Computed values

Calculations on orthorhombic nickel monosilicide (Pmmn, orthorhombic) (ε_[010] = +1.2%, uniaxial) with PBEsol yield a DOS within ~0.2 eV of E_F of 0.275 states/eV per atom, a mean Fermi velocity ⟨v_F⟩ of 5.775 10⁵ m/s, an E_strained − E_unstrained of 0.400 meV per atom and a uniaxial stress (+ tensile, − compressive) of 0.957 GPa.
Calculations on γ-CuTi-type TiAg with LAK yield a DOS within ~0.2 eV of E_F of 0.586 states/eV per atom and a mean Fermi velocity ⟨v_F⟩ of 3.933 10⁵ m/s.
Calculations on tetragonal Zr2CN (P4/mmm, tetragonal) with PBEsol+SOC yield a DOS within ~0.2 eV of E_F of 0.253 states/eV per atom and a mean Fermi velocity ⟨v_F⟩ of 8.015 10⁵ m/s.
Calculations on Na2Ni2CS (P4mm) (-2% biaxial strain in the (001) plane) with PBEsol yield a DOS within ~0.2 eV of E_F of 0.485 states/eV per atom, an E_strained − E_unstrained of 5.551 meV per atom and an average in-plane stress (tensile positive) of -2.527 GPa.
With r²SCAN, we obtain for Ti3V2N5 (R-3m) (at 15 GPa) (remark: doubtful) a DOS within ~0.2 eV of E_F of 0.457 states/eV per atom.
Calculations on orthorhombic Ru2CTe (Pmn21, orthorhombic) with PBE yield a DOS within ~0.2 eV of E_F of 0.584 states/eV per atom.
Calculations on tetragonal AlInMnNi (P4/mmm, tetragonal) (+2% (001) biaxial strain) with PBEsol yield a DOS within ~0.2 eV of E_F of 0.570 states/eV per atom, a spin polarization around the Fermi energy of -1.48 %, a largest local magnetic moment (spin contribution) of 2.537 μ_B, an E_strained − E_unstrained of 4.439 meV per atom and an average in-plane stress (tensile positive) of 2.668 GPa.
With PBEsol, we obtain for orthorhombic ordered W0.5Mo0.5 (Cmmm, orthorhombic) (+1.5% axial strain along [001] at fixed cross-section) a DOS within ~0.2 eV of E_F of 0.529 states/eV per atom, a mean Fermi velocity ⟨v_F⟩ of 7.939 10⁵ m/s and a uniaxial stress (+ tensile, − compressive) of 6.828 GPa.
With LDA+SOC, we obtain for CsCl-type CuZr (remark: doubtful: the average over energy may be far from the value at the Fermi level itself, and can even change the other way) a DOS within ~0.2 eV of E_F of 1.355 states/eV per atom.
With PBEsol, we obtain for Ti3NbSi2Ge2 (Pmmm) (at 16 GPa) a DOS within ~0.2 eV of E_F of 0.554 states/eV per atom.
With PBEsol, we obtain for tetragonal ordered CdSe0.2Te0.8 (I4/mmm, tetragonal) (P = 2 GPa) a DOS within ~0.2 eV of E_F of 0.416 states/eV per atom.
With PBE, we obtain for cubic RuPb2TaO6 (Fm-3m, cubic) (-3% (111) biaxial strain) a DOS within ~0.2 eV of E_F of 0.329 states/eV per atom, a spin polarization around the Fermi energy of -80.06 %, a largest local magnetic moment (spin contribution) of 0.755 μ_B, an E_strained − E_unstrained of 16.51 meV per atom and an average in-plane stress (tensile positive) of -6.856 GPa.